Computed values

(101)-oriented W3B2 surface (space group P4/mbm, no. 127), 5.6 Å film by DFT-PBEsol -> surface energy 3.64 J/m²
(11-20)-oriented La2CuSi surface (space group R3m, no. 160), 6.3 Å film by DFT-PBEsol -> surface energy 1.10 J/m²
(100)-oriented BaSrMg2Bi4 surface (space group I4mm, no. 107), 4.6 Å film by SOGGA (remark: doubtful: it includes the strain energy of another functional's geometry) -> surface energy 0.57 J/m²
(001)-oriented PtCu6 surface (space group I4/mmm, no. 139), 11.4 Å film by DFT-r2SCAN -> surface energy 1.77 J/m²
Ti3Mo3Al2 (space group R32), (10-10) surface, 10.2 Å film by r²SCAN+SOC (remark: doubtful: it includes the strain energy of another functional's geometry) -> surface energy 2.32 J/m²
SrCa2In2Ge (space group Cmcm), (010) surface, 5.8 Å film by DFT-HSE06 (remark: doubtful: it includes the strain energy of another functional's geometry) -> surface energy 0.42 J/m²
(100)-oriented BaZnAlSi2 surface (space group I-4m2, no. 119), 6.7 Å film by MACE-MPA-0 (machine-learned potential) -> surface energy 0.71 J/m²
Cd2HgSSe2 (space group P3m1), (11-20) surface, 4.3 Å film by DFT (LDA) -> surface energy 0.35 J/m²